RhSi (space group Pnma)
functional: RPBE on rescaled r²SCAN geometries
DOS_bulk(EF): 0.300 states/(eV atom)

CH₃NC(CH₃)N* on Cu(111)
functional: RPBE//rev-vdW-DF2
remark: the same calculation in rev-vdW-DF2 missed its lab check
E_form (ref. CH₄(g), NH₃(g), H₂(g)): 5.22 eV

substitutional La_Zr defect at the (100) 180° domain wall of Pca2_1 ZrO₂, same tetragonal distortion in both domains, no polar-layer offset, q = -1, defect at nonpolar parent coordinates (0, 0, 0), 51 Å² of DW per defect
functional: r²SCAN on r²SCAN+rVV10 geometries
remark: not checked against measurements; the wall slides freely from some places; the fixed cell favours places midway through a step; uncorrected for its images' field, which can attract the wall
E_bind (defect–wall, positive when attractive): 0.158 eV

a-GaZnO (Ga:Zn = 1:1), Ga atom (with a share of the trapped electrons; neighbours O at 1.93, 1.94 and 1.95 Å; nearest metal Zn at 2.51 Å; 1.57 Å from the defect) at an O vacancy (charge 0; the missing O was bonded to 2 Ga and 1 Zn; nearest metals Zn at 1.6 Å, Ga at 1.6 Å, Ga at 2.7 Å, Zn at 3.7 Å and Ga at 3.7 Å)
functional: DFT-r2SCAN
remark: a learned potential made the glass
defect-induced increase in the s-electron population of the atom's sphere: 0.13

bare W(110) surface, MoCl5 adsorbed on a full inhibitor layer of (dimethylamino)dimethyl(octyl)silane (bound by SiMe2(nOct)(NMe2) → SiC11H26N* + CH3*; 1.3 per nm²), surface cell area 1.48 nm²
functional: transition-state theory on rev-vdW-DF2//r²SCAN+rVV10
remark: not checked against measurements; the inhibitors move aside, over an unknown barrier; with estimated vibrations
Arrhenius activation energy for molecular desorption (400 °C): 5.30 eV
log10 of the molecular desorption rate constant in s⁻¹ at 250 °C: -32.4
log10 of the molecular desorption rate constant in s⁻¹ at 400 °C: -21.0
log10 of the molecular desorption rate constant in s⁻¹ at 550 °C: -13.8

amorphous phase of In-Ga-Zn-O with 1:3:6 cation stoichiometry, O atom (bonded to 1 In, 1 Ga and 1 Zn; 3.77 Å from the defect) at an O vacancy holding one H (charge +1; as H on metal; the missing O was bonded to 2 In, 1 Ga and 1 Zn; nearest metals In at 1.8 Å, Zn at 2.2 Å, Ga at 2.2 Å, In at 2.5 Å and Zn at 3.4 Å)
functional: LAK on r²SCAN geometries
remark: such values missed their lab check; a learned potential made the glass; includes a lasting rearrangement of the glass
oxygen-17 quadrupolar coupling C_Q: 6.13 MHz

free-electron attachment to vapor-phase NCl₃ releasing one chlorine atom and leaving NCl₂⁻ as a loosely bound adduct of its fragments
functional: CCSD(T)//ωB97X-D3(BJ)
remark: not checked against measurements
thermochemical threshold Eth(0 K): -0.66 eV

amorphous Ta2O5, one Ar atom, at one cell's bottleneck, in a ring of 5 Ta and 5 O atoms, centred 1.35 Å from the nearest atom of the undisturbed glass, closest contact Ar to O 2.48 Å, at the transition state
functional: r²SCAN+rVV10
remark: a learned potential made the glass; bonds of the glass change
harmonic vibrational frequency of the guest's highest mode with the glass atoms frozen: 320 cm^-1
harmonic vibrational frequency of the guest's 2nd highest mode with the glass atoms frozen: 290 cm^-1

Ru(EtCp)2 adsorbed on bare α-Al2O3(0001), molecular adsorbate, areal density 0.73 nm⁻²
functional: HSE06-D3//r²SCAN+rVV10
remark: not checked against measurements
Ead (negative values indicate attraction to the surface): -2.02 eV

substrate-free ZrO₂ film 8 cation layers thick, cut parallel to the (110) plane of the monoclinic P21/c crystal, exchange of one O for 2 F on both faces, 1 per face per 39 Å² cell
functional: r²SCAN+rVV10
remark: not checked against measurements
cation layer 1 effective coordination number (layers numbered from the surface, mean of top and bottom): 5.8
cation layer 2 effective coordination number (layers numbered from the surface, mean of top and bottom): 6.75
cation layer 3 effective coordination number (layers numbered from the surface, mean of top and bottom): 6.7
cation layer 4 effective coordination number (layers numbered from the surface, mean of top and bottom): 6.7

MgO (space group Fm-3m), Gd atom occupying a Mg lattice site, net charge +1 per defect, number density 1 x 10^20/cm^3, scattering by free charge carriers excluded
functional: PBEsol (partly with r²SCAN force constants) + T-matrix and Boltzmann transport
remark: the same calculation in r2SCAN missed its lab check on dopants that give free carriers; the defect's scattering is probably a little low
phonon thermal conductivity at room temperature with mean free paths limited to 20 nm by boundary scattering: 15.7 W/m-K
phonon thermal conductivity at room temperature with mean free paths limited to 100 nm by boundary scattering: 23.0 W/m-K
phonon thermal conductivity at room temperature with mean free paths limited to 1000 nm by boundary scattering: 29.1 W/m-K

CH₃C(C)CH₂_ads → CH₂C(C)CH₂_ads + H_ads on aluminum-terminated Al₃Ta(110)
functional: harmonic transition-state theory on rev-vdW-DF2
remark: this method missed its lab check on barriers
log10 of the forward rate constant in s⁻¹ at 200 °C: 0.6
log10 of the forward rate constant in s⁻¹ at 300 °C: 2.8
log10 of the forward rate constant in s⁻¹ at 400 °C: 4.4
log10 of the site-normalized backward rate constant in s⁻¹ at unit coverages, 300 °C: 6.1

gas-phase dissociative ionization e⁻ + Ru(allyl)I(CO)3 → Ru(allyl)(CO)3⁺ + I + 2 e⁻
functional: r²SCAN-D4//ωB97X-D3(BJ)
remark: not checked against measurements
thermochemical threshold Eth(0 K): 9.27 eV

HN(CH₃)₂* → N(CH₃)₂* + H* on the Si-terminated (10-11) surface of hexagonal MoSi₂
functional: rev-vdW-DF2
remark: not checked against measurements
energy of reaction with all species adsorbed separately: -0.26 eV

Ru(0001) with a quarter monolayer of atomic oxygen adsorbed at hcp hollows in a (2×2) arrangement, surface Ru atom (bonded to O and 9 Ru, and to Cl of the adsorbate; 1.1 Å below the adsorbate-free surface's top heavy atom; one of 2 alike) beside intact adsorbed MoCl5, adsorbate coverage of 0.99 per nm²
functional: r²SCAN on r²SCAN+rVV10 geometries
remark: at best metastable, as a reacted form is lower
net Bader charge of the ruthenium atom in the ground state: 0.34 e
Bader charge on core-ionised Ru, counting the hole's positive charge: 0.02 e

fluorinated m-ZrO₂(-111), F areal density 18.0 × 10¹⁴ cm⁻², reaction ZrH* + F* + SiH4(g) → ZrH2* + SiH3F(g) at a top Zr atom (originally bonded to already come out onto the surface, 6.4 Å from its site, and has 6 F), on a reconstructed surface, cell area 1.33 nm²
functional: RPBE//r²SCAN+rVV10
remark: not checked against measurements; includes a rearrangement of the surface; the surface has many rebuilt forms, and lower ones may exist; the surface is metastable, as it has a lower form
ΔE of ligand uptake: 0.41 eV

AbA/CaC/AbA-stacked 3-layer MoSe₂, bottom-up stacking notation, uppercase anions
functional: r²SCAN+rVV10
remark: not checked against measurements
fraction of the CBM state localized on layer 2 from the bottom: 56 %
fraction of the CBM state localized on layer 3 from the bottom: 22 %

zinc-blende GeSi, Sr atom occupying a Ge lattice site
functional: DD-RSH-CAM
d_min(Sr–Si), q = 0: 2.80 Å
Sr off-site displacement, q = 0: 1.30 Å
d_min(Sr–Si), q = -1: 2.81 Å
Sr off-site displacement, q = -1: 1.26 Å
d_min(Sr–Si), q = -2: 2.78 Å
Sr off-site displacement, q = -2: 1.23 Å

I atom loss from gas-phase CrI₃⁻ to give CrI₂⁻
functional: ωB97M-V//ωB97X-D3(BJ)
remark: not checked against measurements; unsure, as CCSD(T) disagrees
ΔE_diss(0 K): 2.51 eV

the aqueous cleavage of the Ge-Ge bond of GeH2(GeH3)-GeH3 (a cluster model of germanium) by NH2O⁻, 3 further explicit waters, etchant at 1 mol/L, direct path with no adduct
functional: ωB97M-V/C-PCM//B3LYP-D4
remark: this method missed its lab check
G_rel of the reactant complex (RC) at 25 °C, with the infinitely separated reactants set to zero: 35.6 kJ/mol
Gibbs free energy of the intermediate (bond cleaved, new group on the central atom) relative to the separated reactants at 25 °C: 75.8 kJ/mol
relative free energy of the second transition structure (H transfer) at 25 °C, with the sum of the isolated reactants set to zero: 113.5 kJ/mol
free energy of the product complex with respect to the isolated reactants at 25 °C: 38.2 kJ/mol

Mo_5 cluster supported on a WS₂ monolayer
functional: r²SCAN+rVV10
remark: this method missed its lab check; reactions weren't searched for, so a lower one may exist
energy of the configuration with broken surface bonds relative to the lowest-energy intact one: -1.88 eV

CH₂CHCHC* on Ir(111)
functional: optB88-vdW//rev-vdW-DF2
remark: the same calculation in rev-vdW-DF2 missed its lab check
formation energy relative to CH₄(g) and H₂(g): 3.21 eV

amorphous HfO2 with 6.7 OH per nm², reaction O-H* + Hf(NMe2)4 → O-Hf(NMe2)3* + HNMe2 (Hf(NMe2)4 = tetrakis(dimethylamido)hafnium) at a full inhibitor layer of trimethoxy(propyl)silane (bound by Si(nPr)(OMe)3 + H* → SiC5H13O2* + CH4O; 2.5 per nm²), less one molecule per cell,, 1.19 nm² cell, gas at 10 Pa
functional: transition-state theory on HSE06-D3(BJ)//r²SCAN+rVV10
remark: not checked against measurements; from a constrained structure, not a true saddle; one patch of a glass that a learned potential made; the top may be a constrained point on the way into the layer; with estimated vibrations
Arrhenius Ea of the reaction from the adsorbed state at 250 °C: 0.89 eV
log10 k_fwd (k_fwd in s⁻¹, adsorbed reactant) at 250 °C: -1.1
log10 kr (reverse reaction, kr in s⁻¹) at 250 °C: 7.3
log10 of the reactive sticking coefficient at 250 °C: -11.5

beta-Ga₂O₃ (space group C2/m), Cu interstitial
functional: DFT-HSE06
d_min(Cu–O), q = +3: 1.83 Å
d_min(Cu–O), q = +2: 1.78 Å
d_min(Cu–O), q = +1: 1.80 Å